{"formula": "monoclinic Au2 Sn7 Sr3", "sg": "P2/m", "xc": "r2SCAN meta-GGA", "L*": 82, "color coordinate a*": 1, "CIE 1976 b* coordinate": 5, "chroma (C*_ab)": 5}
{"formula": "hexagonal La3 Ni3 Sn1", "sg": "P63/m", "xc": "r2SCAN meta-GGA", "calculated electronic band gap [eV]": 0.00}
{"formula": "Y3Mg3IrCuAg", "sg": "P-6", "xc": "r2SCAN meta-GGA", "Ag 4d PDOS per atom integrated over occupied states": 9.8, "barycentre of the filled part of the Ag 4d band referenced to the Fermi energy [eV]": -5.35}
{"formula": "rhombohedral Mg2 O6 Sb1 Sc1", "sg": "R3", "xc": "r2SCAN meta-GGA", "second-order elastic constant C11 [GPa]": 310, "second-order elastic constant C12 [GPa]": 119, "second-order elastic constant C13 [GPa]": 102, "second-order elastic constant C33 [GPa]": 284, "second-order elastic constant C44 [GPa]": 103, "second-order elastic constant C14 [GPa]": 3.3}
{"formula": "Hf4Ru5Al", "sg": "P4/mmm", "xc": "r2SCAN meta-GGA", "reflectance at 450 nm [%]": 46, "reflectance at 550 nm [%]": 48, "reflectance at 633 nm [%]": 51, "reflectance at 650 nm [%]": 52}
{"formula": "trigonal At7 Nb3 Po1", "sg": "P3m1", "xc": "r2SCAN+rVV10", "average partial charge on niobium by Bader partitioning [e]": 1.07, "average partial charge on polonium by Bader partitioning [e]": -0.40, "average partial charge on astatine by Bader partitioning [e]": -0.40}
{"formula": "Mg4AuIn", "sg": "Pmmm", "xc": "r2SCAN meta-GGA", "C_abs/V of a small sphere in water (400–700 nm) [μm²/μm³]": 12, "C_abs/V of a small sphere in water (700–1350 nm) [μm²/μm³]": 5.0}
{"formula": "tetragonal Ge1 Sc1 Se1", "sg": "P4/nmm", "xc": "r2SCAN meta-GGA", "smallest germanium–germanium separation d_min [angstrom]": 2.62, "nearest-neighbour bond length d(Sc–Se) [angstrom]": 2.74}